{"formula": "Ba3CaMg4Bi8", "sg": "I4mm", "xc": "optPBE-vdW", "energy relative to the composition-weighted average of BaMgBi2 and CaMgBi2 in their P4/nmm forms [meV per atom]": 6.537}